Calculations on SiN(C(CH3)(NCH3))(CH3) on Cu(111) with r2SCAN+rVV10//rev-vdW-DF2 (remark: the same calculation in rev-vdW-DF2 missed its lab check) yield an E_f (vs. CH4(g), NH3(g), SiH4(g), H2(g)) of 3.95 eV.

With harmonic transition-state theory on rev-vdW-DF2, we obtain for the reaction (CH3)2NNH2* → CH3N(CH2)NH2* + H* on Rh(111) (remark: this method missed its lab check on barriers) a log10 k_f(200 °C) in s⁻¹ of 6.5, a log10 k_f(300 °C) in s⁻¹ of 7.6, a log10 k_f(400 °C) in s⁻¹ of 8.3, a log10(k_rev/s⁻¹) at 300 °C, per site at unit coverages of 4.8 and a log10 of the reactive sticking coefficient at 300 °C of 0.0.

Calculations on the 180° polarization domain wall on (10-10) in wurtzite-structure Al0.667Zn0.167Ti0.167N (zigzag-type IDB*, one random solid-solution snapshot, N = 216 sites) with r2SCAN on r2SCAN+rVV10 geometries (remark: not checked against measurements) yield a domain wall energy of 196 mJ/m² and an average domain wall migration barrier per unit area for a one-step advance of a flat wall of 382 mJ/m².

Calculations on the gas-phase reaction InH2(NCO) → InH + HNCO with PBE0-D3(BJ) (remark: not checked against measurements) yield a Δ‡H at 298 K (one step) of 185.4 kJ mol⁻¹ and a S_TS − S_reactants at 298 K and 1 bar, single step of 5 J/(mol K).

With r2SCAN+rVV10, we obtain for one Ar atom in amorphous AlN (at one cell's bottleneck, in a ring of 5 Al and 5 N atoms, centred 1.68 Å from the nearest atom of the undisturbed glass, closest contact Ar to N 2.36 Å) (remark: a learned potential made the glass; bonds of the glass change; a lower path may be missing) a jump length across the barrier of 2.0 angstrom, a maximum net displacement of a glass atom in the jump over the barrier of 1.2 angstrom, a hopping barrier for that one jump from its shallower minimum, using coarser settings of 1.10 eV and a diffusion barrier of that individual hop from its more stable site, with coarser settings of 1.18 eV.

With rev-vdW-DF2//PBE0-D3(BJ), we obtain for the gas-phase reaction Si(CH3)3(N(C(CH3)(NCH3))(CH3)) → Si(CH2)(CH3)(N(C(CH3)(NCH3))(CH3)) + CH4 (remark: not checked against measurements) a heat of reaction, ΔH, at 298 K of 151.7 kJ mol⁻¹.

Calculations on an O atom (bonded to 1 In and 3 Zn; 3.73 Å from the defect) at interstitial H (charge +1; as a hydroxyl; nearest metals Ga at 2.3 Å, Zn at 2.5 Å, In at 2.5 Å, Ga at 2.6 Å and Zn at 2.9 Å) in amorphous In-Ga-Zn oxide (In:Ga:Zn = 2:1:2) with r2SCAN (remark: such values missed their lab check; a learned potential made the glass) yield a ¹⁷O QCC (C_Q) of 1.52 MHz and a quadrupole asymmetry parameter η of 0.73.

Calculations on the F + Te system (two neutral atoms in free space) (b = 0 trajectory on the lowest electronic state found, as a function of relative translational energy) with scalar-relativistic r2SCAN (remark: not checked against measurements) yield an internuclear separation at closest approach for E = 1000 eV of 0.4871 angstrom and an internuclear separation at closest approach for E = 3000 eV of 0.3194 angstrom.

Calculations on the reaction O-H* + Hf(OtBu)4 → O-Hf(OtBu)3* + tBuOH (Hf(OtBu)4 = tetrakis(tert-butoxo)hafnium) at a full inhibitor layer of acetic acid (bound by AcOH + OH* → C2H3O2* + H2O; 6.7 per nm²), less one molecule per cell, on amorphous HfO2 surface bearing 6.7 OH groups per nm² (lateral cell area 1.19 nm², under 10 Pa of gas) with transition-state theory on optB88-vdW//r2SCAN+rVV10 (remark: not checked against measurements; a higher saddle may lie on the way; a surface atom is drawn up, over an unknown barrier; an unconfirmed saddle; crowded by its periodic images; one patch of a glass that a learned potential made; with estimated vibrations) yield a log10 of the net turnover frequency in s⁻¹ at 150 °C, neglecting competing reactions of -3.8, a log10 of the net turnover frequency in s⁻¹ at 250 °C, neglecting competing reactions of -4.1 and a log10 of the net turnover frequency in s⁻¹ at 350 °C, neglecting competing reactions of -4.3.

Calculations on the aqueous cleavage of the Si-F bond of Si(OH)3-F by water (helped by F⁻) (1 M etchant, 3 more waters treated explicitly, associative channel) with ωB97M-V/SMD//B3LYP-D4 (remark: this method missed its lab check) yield an E_el(reactant complex) − E_el(separated reactants) of -68.3 kJ mol⁻¹, an electronic energy of TS1 (Si–O bond formation) relative to the isolated reactants of -40.4 kJ mol⁻¹, a relative electronic energy of the first intermediate (adduct, separated reactants = 0) of -47.2 kJ mol⁻¹, an E_elec rel. to isolated reactants (2nd intermediate, adduct) of -38.2 kJ mol⁻¹, a third-transition-state electronic energy ΔE measured from the isolated reactants (Si–F bond scission accompanied by H transfer) of -11.2 kJ mol⁻¹ and a relative electronic energy of the product complex (separated reactants set to zero) of -45.1 kJ mol⁻¹.

Calculations on an O atom (bonded to 2 In, 1 Ga and 1 Zn; 3.24 Å from the defect) at an O vacancy holding one H (charge +1; as H on metal; the missing O was bonded to 1 In, 1 Ga and 2 Zn; nearest metals Zn at 1.9 Å, Zn at 2.0 Å, Ga at 2.9 Å, Ga at 3.0 Å and In at 3.7 Å) in amorphous In-Ga-Zn-O (In:Ga:Zn = 4:2:3) with HSE06 on r2SCAN geometries (remark: such values missed their lab check; a learned potential made the glass; includes a lasting rearrangement of the glass) yield a ¹⁷O QCC (C_Q) of -3.34 MHz.

Calculations on the gas-phase reaction ReCp(CO)2(PH3) → ReCp(CO)2 + PH3 with a collision-limit estimate on ωB97M(2)//PBE0-D3(BJ) (remark: not checked against measurements) yield a log₁₀ of the upper-bound high-pressure-limit rate coefficient in s⁻¹ at 200 °C of -9.0, a log₁₀ of the upper-bound high-pressure-limit rate coefficient in s⁻¹ at 300 °C of -4.3 and a log₁₀ of the upper-bound high-pressure-limit rate coefficient in s⁻¹ at 400 °C of -1.0.

With r2SCAN, we obtain for vacancy-compensated Zn-doped wurtzite AlN (Zn on 12.5% of cation sites, vacancies on 4.17% of N sites) (σ = 0, monodomain, single SQS configuration, Al42Zn6N46) (remark: the same calculation in r2SCAN+rVV10 missed its lab check) a piezo coefficient d33 of 5.6 pm/V, a piezo coefficient d31 of -2.3 pm/V, a piezo coefficient d15 of -3.0 pm/V and an effective piezoelectric coefficient d33,f of a clamped film along c of 4.22 pm/V.

With r2SCAN+rVV10, we obtain for the reaction SnCl2(g) + H* → SnHCl2* (insertion in a surface bond) at a surface Ge atom next to Si on hydrogen-terminated Si(001)-2×1 surface (calculated in a cell of 2.36 square nanometers) a zero-point correction to the barrier height measured from the adsorbed reactants of -0.04 eV, a zero-point energy of the transition state relative to that of the isolated reactants of -0.04 eV, a zero-point energy correction to the adsorption energy before reaction of 0.00 eV and a zero-point correction to the reaction energy (from the separated reactants to the product) of 0.01 eV.

Calculations on a single molybdenum adatom at the B-type step edge, with its triangular microfacet, on ruthenium (0001) with RPBE (remark: the same calculation in r2SCAN+rVV10 missed its lab check on barriers) yield a migration barrier on the upper terrace, by hopping of 0.542 eV, a diffusion barrier for hopping along the lower step edge of 0.689 eV, an energy barrier for an adatom at the upper step edge to hop down to the lower terrace of 0.837 eV, an ES barrier for descent by hopping, E_saddle(step) − E_saddle(terrace) of 0.509 eV, a step-descent barrier by exchange, from the upper step edge of 0.475 eV and an excess energy of the exchange-descent transition state over the terrace-diffusion transition state of 0.146 eV.

Calculations on the gas-phase reaction VO(OiPr)3 + HF → VOF(OiPr)2 + iPrOH with CCSD(T)//PBE0-D3(BJ) (remark: not checked against measurements) yield a ΔrH(298 K) of -4.9 kJ mol⁻¹.

Calculations on polar orthorhombic (Pca21) Hf0.5Zr0.5O2 with Al on 6.25% of the cation sites, Y on 6.25% of the cation sites and compensating vacancies on 3.12% of the O sites (stress-free, one quasi-random Hf14Zr14Al2Y2O62 cell, uniform polarization reversal with oxygen crossing the cation planes, through Pbcm) with HSE06 on r2SCAN+rVV10 geometries yield a computed bandgap energy (at the transition state) of 4.67 eV.

Calculations on the gas-phase dissociation SeOF → SeF + O with PBE0-D3(BJ)//ωB97X-D3(BJ) (remark: not checked against measurements) yield a dissociation energy at 0 K of 4.35 eV.

With PBEsol on rescaled r2SCAN geometries, we obtain for a free-standing 1.12 nm thick (110) film of Mo in Im-3m (5 atomic layers, with 7.1 Cl atoms/nm² adsorbed in an ordered layer on the top face, 300 K, current along [001]) (remark: not checked against measurements; the adsorbed atoms are so close that they probably repel and overlap) a Sharvin conductance per unit width with E_F shifted by -0.2 eV of 15.4 G₀/nm, a Sharvin conductance per unit width with E_F shifted by -0.1 eV of 14.2 G₀/nm, a Sharvin conductance per unit width with E_F shifted by +0.1 eV of 14.8 G₀/nm and a Sharvin conductance per unit width with E_F shifted by +0.2 eV of 16.2 G₀/nm.

Calculations on the gas-phase reaction CH3C(CH2)NC(CH3)NCCH2 → CH3C(CH2)NCCH2 + CH2CNH with ωB97M-V//PBE0-D3(BJ) (remark: this method missed its lab check on main-group barriers) yield a one-step enthalpy of activation, 298 K of 234.6 kJ mol⁻¹.

With RPBE on rescaled r2SCAN geometries, we obtain for a free-standing wire, 0.87 nm across and running along [110], of cubic CoSi2 in Fm-3m, No. 225 (periodic Co6Si12 cell of 18 atoms, current parallel to the wire, at 300 K) (remark: not checked against measurements) a G_ball (ΔE_F = -0.2 eV) of 7.89 G₀, a G_ball (ΔE_F = -0.1 eV) of 6.54 G₀, a G_ball (ΔE_F = +0.1 eV) of 5.02 G₀ and a G_ball (ΔE_F = +0.2 eV) of 5.19 G₀.

Calculations on [Hg(NH3)2(H2O)3]²⁺ + NH3 ⇌ [Hg(NH3)3(H2O)2]²⁺ + H2O in water with LC-ωPBE-D3(BJ)/SMD//B3LYP-D4 with no outer waters (remark: the same calculation in ωB97M-V/SMD missed its lab check; the method's mean absolute error on like measurements is 8.8 log units) yield a log10 of the association constant at 25 °C of 3.6.

Calculations on the Na + Br system (two neutral atoms in free space) (lowest state found, referenced to the free atoms) with scalar-relativistic ωB97M-V (remark: not checked against measurements) yield an interaction energy at a separation of 0.5 Å of 794.5 eV, an interaction energy at a separation of 0.6 Å of 466.2 eV, an interaction energy at a separation of 0.7 Å of 273.6 eV, an interaction energy at a separation of 0.8 Å of 163.1 eV, an interaction energy at a separation of 0.9 Å of 101.0 eV and an interaction energy at a separation of 1 Å of 65.24 eV.

Calculations on an In atom (bonded to 6 O and 1 H; to 6 O without the defect; 2.05 Å from the defect) at an O vacancy holding one H (charge +1; as H on metal; the missing O was bonded to 4 In; nearest metals In at 2.1 Å, In at 2.2 Å, In at 2.3 Å, In at 2.6 Å and In at 3.5 Å) in amorphous In-Ga-Zn-O (In:Ga:Zn = 10:1:1) with r2SCAN (remark: not checked against measurements; a learned potential made the glass; without the cell's charged background, about 0.2 eV higher per unit of positive charge; with the core hole its sign may differ) yield an initial-state In 1s core-level shift (CLS) from the mean In binding energy in the defect-free film of 0.03 eV and a ΔE_B(In 1s, initial state) with respect to the same site in the defect-free cell of 0.16 eV.

Calculations on MoO2Cl2 adsorbed on a full inhibitor layer of trimethoxy(propyl)silane (bound by Si(nPr)(OMe)3 + H* → SiC5H13O2* + CH4O; 2.0 per nm²), less one molecule per cell, on amorphous TiO2 surface bearing 4.1 OH groups per nm² (cell footprint 1.46 nm²) with transition-state theory on rev-vdW-DF2//r2SCAN+rVV10 (remark: not checked against measurements; one patch of a glass that a learned potential made; with estimated vibrations) yield an E_a(molecular desorption, 400 °C) in the Arrhenius rate law of 0.95 eV, a log10 k_des (k_des in s⁻¹) for desorption of the intact molecule at 250 °C of 8.3, a log10 k_des (k_des in s⁻¹) for desorption of the intact molecule at 400 °C of 10.4 and a log10 k_des (k_des in s⁻¹) for desorption of the intact molecule at 550 °C of 11.7.

With r2SCAN+rVV10, we obtain for monoclinic P21/c ZrO2 co-doped with Mg (3.12%) and W (3.12%) on the cation sublattice (zero stress, one Zr30MgWO64 special quasirandom structure (SQS)) a mean Bader charge on Mg atoms of 1.78 e, a mean Bader charge on Zr atoms of 2.68 e, a mean Bader charge on W atoms of 3.13 e and a mean Bader charge on O atoms of -1.33 e.

Calculations on an H atom (neighbours Ga at 1.58 Å (which has 3 O), In at 2.28 Å (5 O); nearest O at 2.66 and 2.66 Å) at an O vacancy holding two H (charge 0; as two H on metals; the missing O was bonded to 1 In and 2 Ga; nearest metals Ga at 1.6 Å, In at 2.2 Å, Ga at 2.5 Å, Zn at 2.9 Å and Ga at 3.6 Å) in underdense amorphous InGaZnO4 of density 5.53 g/cm³ with r2SCAN (remark: such values missed their lab check, which had only other elements; a learned potential made the glass) yield a nuclear quadrupole coupling constant C_Q of ²H of 0.070 MHz and a quadrupole asymmetry parameter η of 0.17.

With r2SCAN+rVV10, we obtain for the etch step (*O)2SiF2 + SF4(g) → (*O)SiF3 + *OSF3 (SF4 breaking the Si-O back bond; once the site has reacted with 1 HF) on α-cristobalite SiO2(101) with 4.9 single silanols per nm² (1.63 nm² cell) (remark: charges from the smooth valence density) a Bader charge summed over all atoms from the incoming gas in the adsorbed-product configuration of -0.30 e.

Calculations on polar orthorhombic ZrO2 (space group 29) with cation-site Pb at 3.12% and compensating O vacancies on 1.56% of the O sublattice (no applied stress, random alloy modelled by one Zr31PbO63 SQS, single-domain, axis convention: 1 the longest axis, 3 parallel to P on the fluorite-referenced branch) with HSE06 (remark: not checked against measurements) yield a piezo coefficient d33 of -1.2 pm/V, a piezo coefficient d31 of -4.5 pm/V, a piezo coefficient d32 of -3.2 pm/V, a piezo coefficient d15 of -4.3 pm/V, a piezo coefficient d24 of 7.3 pm/V and an effective piezoelectric coefficient d33,f of a clamped film along c of -3.38 pm/V.

With PBEsol in Quantum ESPRESSO on r2SCAN+rVV10 geometries, we obtain for a cubic MgO (110) slab model (rock salt, Fm-3m, 10 cation layers, no substrate) (zero adsorbate coverage) (remark: not checked against measurements) an E_surf (mean of both faces) of 2.34 J/m^2.

Calculations on a surface Ru atom (bonded to 6 Al and 4 Ru, and to 2 C of the adsorbate; 0.2 Å above the adsorbate-free surface's top heavy atom) beside intact adsorbed Mo(CO)6 on bare RuAl(110) (coverage 1.00 per nm²) with r2SCAN ΔSCF on r2SCAN+rVV10 geometries (remark: its lab check passed, but had no case like this; at best metastable, as a reacted form is lower) yield a binding energy offset of the ruthenium 3d5/2 photoemission peak from the substrate's own peak of 0.51 eV, a Ru 3d5/2 initial-state shift vs. the substrate line of 0.45 eV and a final-state component of the Ru 3d5/2 CLS (referenced to the substrate line) of 0.06 eV.

With r2SCAN on r2SCAN+rVV10 geometries, we obtain for a C atom (bonded to H and 2 C, and to Ti of the surface; one of 2 alike) of intact adsorbed thiophene on bare, unpassivated (100) TiN (surface concentration Γ = 0.86 nm⁻²) a ground-state Bader charge of C of -0.09 e, a q_Bader(C) with the core hole (hole charge included) of -1.26 e and a screening electrons gained by the adsorbate with the core hole (Bader count, which overstates charge transfer) of 0.68.